the gas-phase reaction BMe2(NEt2) → BHMe2 + EtN=CHMe was studied in ωB97M(2)//PBE0-D3(BJ) (remark: not checked against measurements), where its one-step activation enthalpy at 298 K equals 232.2 kJ/mol.